Computed values

Within r2SCAN+rVV10, NbLi2KS4 in I-42m is found to have a vertical energy gap from the conduction band edge to the next band up of 0.12 eV, a smallest energy separation to the next band among states near the valence band maximum of 0.04 eV, an effective hole mass mh* along the direction of smallest mass of 1.29 m₀, a highest hole effective mass in any crystal direction of 2.41 m₀, an absolute VBM offset between spin channels of 0.00 eV and a VB1–VB2 splitting at the VBM of 0.06 eV. Within r2SCAN+rVV10, TlIn2B3O9 in C2/c is found to have a vertical energy gap from the conduction band edge to the next band up of 1.01 eV, a smallest energy separation to the next band among states near the valence band maximum of 0.00 eV, an effective hole mass mh* along the direction of smallest mass of 1.36 m₀, a highest hole effective mass in any crystal direction of 4.04 m₀, an absolute VBM offset between spin channels of 0.00 eV and a VB1–VB2 splitting at the VBM of 0.17 eV.